Calculated properties

HSE run on zinc-blende AlP (space group F-43m), Fe on Al's site, neutral, 5 unpaired electrons finished: on-site force constant of Fe (in any direction) = 9.8 eV/Å²